Computed values

At the r2SCAN level, tetragonal ordered BeSe0.5S0.5 (No. 112) shows a phononic thermal conductivity κph parallel to the crystallographic a axis at 300 K from the BTE at the r2SCAN level of 53.28 W/m-K, a κ_lat,b (300 K, BTE, r2SCAN) of 53.28 W/m-K, a lattice thermal conductivity along the c axis at 300 K (BTE, r2SCAN) of 51.44 W/m-K, a phonon mean free path at 50% cumulative lattice thermal conductivity at 300 K (BTE, r2SCAN) of 359.0 nm, a directionally averaged lattice thermal conductivity κl at 300 K for a monoisotopic composition (Peierls–Boltzmann equation, r2SCAN) of 62.90 W/m-K and a r2SCAN BTE 4ph share of heat-carrying phonon scattering at T = 300 K of 3.4 %.
At the r2SCAN level, tetragonal ScSbO4 (No. 109) shows a phononic thermal conductivity κph parallel to the crystallographic a axis at 300 K from the BTE at the r2SCAN level of 18.39 W/m-K, a κ_lat,b (300 K, BTE, r2SCAN) of 18.39 W/m-K, a lattice thermal conductivity along the c axis at 300 K (BTE, r2SCAN) of 22.05 W/m-K, a phonon mean free path at 50% cumulative lattice thermal conductivity at 300 K (BTE, r2SCAN) of 74.5 nm, a directionally averaged lattice thermal conductivity κl at 300 K for a monoisotopic composition (Peierls–Boltzmann equation, r2SCAN) of 19.68 W/m-K and a r2SCAN BTE 4ph share of heat-carrying phonon scattering at T = 300 K of 3.1 %.
According to r2SCAN, tetragonal Al2GeS (No. 122) has a phononic thermal conductivity κph parallel to the crystallographic a axis at 300 K from the BTE at the r2SCAN level of 16.35 W/m-K, a κ_lat,b (300 K, BTE, r2SCAN) of 16.35 W/m-K, a lattice thermal conductivity along the c axis at 300 K (BTE, r2SCAN) of 17.40 W/m-K, a phonon mean free path at 50% cumulative lattice thermal conductivity at 300 K (BTE, r2SCAN) of 146.9 nm, a directionally averaged lattice thermal conductivity κl at 300 K for a monoisotopic composition (Peierls–Boltzmann equation, r2SCAN) of 17.46 W/m-K and a r2SCAN BTE 4ph share of heat-carrying phonon scattering at T = 300 K of 6.9 %.
According to r2SCAN+rVV10, orthorhombic AlGe2Si2As (No. 31) has a phononic thermal conductivity κph parallel to the crystallographic a axis at 300 K from the BTE at the r2SCAN level of 54.98 W/m-K, a κ_lat,b (300 K, BTE, r2SCAN) of 31.29 W/m-K, a lattice thermal conductivity along the c axis at 300 K (BTE, r2SCAN) of 38.69 W/m-K, a phonon mean free path at 50% cumulative lattice thermal conductivity at 300 K (BTE, r2SCAN) of 567.6 nm, a directionally averaged lattice thermal conductivity κl at 300 K for a monoisotopic composition (Peierls–Boltzmann equation, r2SCAN) of 45.10 W/m-K and a r2SCAN BTE 4ph share of heat-carrying phonon scattering at T = 300 K of 7.2 %.